First-principles data

GLLB-SC run on Ge2NI (Pmn21) (remark: doubtful) finished: m_h* (harmonic average over directions) = 0.424 m₀
PBEsol run on 10H-ZnS (P63mc), -3% uniaxial strain along [1-100] finished: m_h* (harmonic average over directions) = 0.398 m₀, E_strained − E_unstrained = 5.443 meV per atom, applied uniaxial stress (σ > 0 for tension) = -2.770 GPa [expt.: unstrained ZnS (phase not stated): hole mass = 0.58 m_e]